First-principles data

Within HISS, NbTiMo$_4$ in Cmmm is found to have a calculated band gap of 0.0 eV.